First-principles data

Crystal; Space group; Method; Result
LaCu2Al5; Immm; r²SCAN; "interband ε2 (3 eV) 20; interband ε2 (5 eV) 6.6"
YPt2In; Amm2; r²SCAN; "interband ε2 (3 eV) 15; interband ε2 (5 eV) 7.7"
La12Ni6Sb; Im-3; r²SCAN; "interband ε2 (0.5 eV) 79; interband ε2 (0.75 eV) 55; interband ε2 (1 eV) 42; interband ε2 (1.25 eV) 33; interband ε2 (1.5 eV) 24; interband ε2 (2 eV) 16"
ZnGa5Sn; P4/mmm; r²SCAN; "interband ε2 (0.5 eV) 113; interband ε2 (0.75 eV) 131; interband ε2 (1 eV) 110; interband ε2 (1.25 eV) 81; interband ε2 (1.5 eV) 52; interband ε2 (2 eV) 21"
Tm₄B₃C₄; P1̄; r²SCAN; "interband ε2 (3 eV) 8.0; interband ε2 (5 eV) 6.1"
TaRhPt2; I4/mmm; r²SCAN; "interband ε2 (0.5 eV) 63; interband ε2 (0.75 eV) 37; interband ε2 (1 eV) 31; interband ε2 (1.25 eV) 32; interband ε2 (1.5 eV) 27; interband ε2 (2 eV) 18"
Nb₈Zn; I4/mmm; r²SCAN; "interband ε2 (3 eV) 17; interband ε2 (5 eV) 16"
HfTi₃As₂P₂; P3m1; r²SCAN; "interband ε2 (0.5 eV) 47; interband ε2 (0.75 eV) 40; interband ε2 (1 eV) 34; interband ε2 (1.25 eV) 28; interband ε2 (1.5 eV) 23; interband ε2 (2 eV) 20"
NbRuPtZn; I4̄m2; r²SCAN; "interband ε2 (0.5 eV) 17; interband ε2 (0.75 eV) 16; interband ε2 (1 eV) 19; interband ε2 (1.25 eV) 20; interband ε2 (1.5 eV) 26; interband ε2 (2 eV) 29"
WCo₃; P6̄m2; r²SCAN; "interband ε2 (0.5 eV) 76; interband ε2 (0.75 eV) 65; interband ε2 (1 eV) 63; interband ε2 (1.25 eV) 65; interband ε2 (1.5 eV) 51; interband ε2 (2 eV) 36"
MnCo₃; Immm; r²SCAN; "interband ε2 (0.5 eV) 44; interband ε2 (0.75 eV) 27; interband ε2 (1 eV) 22; interband ε2 (1.25 eV) 19; interband ε2 (1.5 eV) 20; interband ε2 (2 eV) 21"
BaSrNi4Ge2; P-6m2; r²SCAN; "interband ε2 (0.5 eV) 5.7; interband ε2 (0.75 eV) 7.6; interband ε2 (1 eV) 9.3; interband ε2 (1.25 eV) 13; interband ε2 (1.5 eV) 13; interband ε2 (2 eV) 9.4"
Ag₂Sn; C2/m; r²SCAN; "interband ε2 (0.5 eV) 83; interband ε2 (0.75 eV) 70; interband ε2 (1 eV) 50; interband ε2 (1.25 eV) 34; interband ε2 (1.5 eV) 24; interband ε2 (2 eV) 16"
Ir₄ZnB₃; Pmmm; r²SCAN; "interband ε2 (3 eV) 15; interband ε2 (5 eV) 12"
Ca₃Au₈Al₃; C2/m; r²SCAN; "interband ε2 (3 eV) 6.1; interband ε2 (5 eV) 5.6"
TiTa₂NbB₄; Pmm2; r²SCAN; "interband ε2 (3 eV) 14; interband ε2 (5 eV) 12"
La₃ScAu₂; Ibam; r²SCAN; "interband ε2 (0.5 eV) 45; interband ε2 (0.75 eV) 34; interband ε2 (1 eV) 30; interband ε2 (1.25 eV) 31; interband ε2 (1.5 eV) 27; interband ε2 (2 eV) 21"
YIr₃P₂; C2/m; r²SCAN; "interband ε2 (3 eV) 16; interband ε2 (5 eV) 11"
Y2Pd2Si; C2/c; r²SCAN; "interband ε2 (3 eV) 8.5; interband ε2 (5 eV) 8.3"
CaCdGe; P6̄2m; r²SCAN; "interband ε2 (3 eV) 17; interband ε2 (5 eV) 4.5"
ZrNbB₄; Immm; r²SCAN; "interband ε2 (3 eV) 13; interband ε2 (5 eV) 10"
Ca4In3Ge; Pmm2; r²SCAN; "interband ε2 (0.5 eV) 9.6; interband ε2 (0.75 eV) 8.8; interband ε2 (1 eV) 10; interband ε2 (1.25 eV) 11; interband ε2 (1.5 eV) 21; interband ε2 (2 eV) 19"
PtCuZn2; Pmmn; r²SCAN; "interband ε2 (3 eV) 7.6; interband ε2 (5 eV) 7.4"
1T-VSeS; -; r²SCAN+rVV10; "interband ε2 (3 eV) 7.4; interband ε2 (5 eV) 7.9"